gas-phase reaction Ru(Me-amd)2(CO)2 → Ru(Me-amd)(CO)2 + Me-amd, Me-amd: N,N'-dimethylacetamidinate / a collision-limit estimate on PBE0-D3(BJ) with Lindemann falloff (remark: not checked against measurements) / log10 of an upper bound on the rate constant in s⁻¹ (300 °C, in 100 Pa of N2): -5.2